{"compound": "In5GaN6", "space_group": "Pmm2", "system": "+1.5% biaxial strain in the (001) plane", "method": "DFT (PBE)", "volume [Å³/atom]": 15}
{"compound": "Ba2SrZr2SnO9", "space_group": "P3m1", "system": "-2% biaxial strain in the (0001) plane", "method": "rigid-ion Morse (force field)", "volume [Å³/atom]": 14}